According to DFT-r2SCAN, an O atom (bonded to 2 In, 1 Ga and 1 Zn; 2.93 Å from the defect) at an O vacancy holding two H (charge +2; as one H on metal and a hydroxyl; the missing O was bonded to 2 Ga and 1 Zn; nearest metals Ga at 1.9 Å, Ga at 1.9 Å, Zn at 2.6 Å, In at 3.6 Å and Ga at 3.8 Å) in InGaZnO4 in a low-density amorphous state at 5.24 g/cm³ (remark: such values missed their lab check; a learned potential made the glass) has a ¹⁷O C_Q of 2.86 MHz and a quadrupolar asymmetry of 0.47.